Q: What does r2SCAN give for the (001) surface of Ti8GeSi7 in P-1 (ending in Ti4GeSi3 over Ti4Si4)?
A: The outward relaxation of surface Ti atoms relative to the slab center is -0.18 angstrom, the outward relaxation of surface Si atoms relative to the slab center is 0.09 angstrom and the outward relaxation of surface Ge atoms relative to the slab center is 0.17 angstrom.

Q: What does r²SCAN+rVV10 give for Ti2PS2 in R-3m?
A: The exfoliation energy per unit area is 23.9 meV/Å², the E$_{exf}$ per atom is 49 meV atom⁻¹, the Fermi-level DOS of the isolated layer is 0.47 per eV per atom, the single-layer work function Φ is 5.72 eV and the single-layer thickness (outermost atoms, center to center) is 5.73 angstrom.

Q: What does HSE06 give for a pair made of a Ti atom occupying a Hf lattice site and a Hf monovacancy in tetragonal HfSiO$_4$ in I4$_1$/amd?
A: The pair binding energy (neutral defects, energy cost of separating the pair) is 0.69 eV.

Task: estimate the r²SCAN with HSE06 band edges result for a Ca atom occupying an Er lattice site in zircon-type ErPO$_4$ (remark: further charges may be stable).
Answer: ZPL energy for electron capture by the 0 charge state 6.88 eV, Franck–Condon relaxation energy on electron trapping by the 0 charge state 1.26 eV, mean phonon energy of the q → q − 1 electron-capture transition with q = 0 78 meV, lower bound on the Huang–Rhys factor S for electron capture in charge state 0 16.2, classical ΔE$_b$ for nonradiative electron capture at charge 0 6.28 eV and luminescence peak if a centre of charge 0 captures an electron radiatively 5.62 eV

Task: estimate the r²SCAN with HSE06 band edges result for N vacancy in orthorhombic MgSiN2 in Pna21 (site 4a at 0.11 0.16 0.42).
Answer: emission FWHM at 300 K for hole capture in charge state 0 0.63 eV

Q: What does r²SCAN+rVV10 give for a NiAs-type ScTe(10$\bar{1}$0) slab (outermost layer Te, subsurface 2 Sc)?
A: The specific surface energy is 0.81 J m-2.

Task: estimate the r2SCAN result for a cubic quadruple perovskite BiMn$_7$O$_{12}$(100) slab (outermost layer 2 O, subsurface 2 O and 4 Mn and, on the other side, outermost layer BiMn$_3$O$_4$, subsurface 2 O).
Answer: mean E$_{surf}$ 1.23 J m-2 and average isotropic surface stress (positive = tensile) 3.8 N/m

Task: estimate the r²SCAN with HSE06 band edges result for a native Li interstitial in orthorhombic Li$_6$NBr$_3$ in Ibca.
Answer: (+/0) level relative to the valence band maximum 3.40 eV and (+/0) level's depth below the conduction band minimum 0.08 eV

Q: What does r²SCAN+U give for a disordered solid solution of YV$_{0.875}$Ti$_{0.125}$O$_3$ in Pnma?
A: The average magnitude of the local V spin moment (atomic spheres) is 1.60 μB and the average magnitude of the local Ti spin moment (atomic spheres) is 0.09 μB.

Q: What does r2SCAN give for the (001) surface of BaCu2P4 in Fddd (ending in 2 P over Cu)?
A: The vacuum work function is 5.03 eV.

Q: What does HSE06 give for triclinic As$_2$Se$_3$ in P$\bar{1}$?
A: The computed 1L band gap is 2.66 eV.

Q: What does r²SCAN on a learned potential's paths give for vacancy-mediated Ba self-diffusion in tetragonal BaPd$_2$InGa in P4/nmm (path: the easiest)?
A: The E$_m$ is 2.07 eV.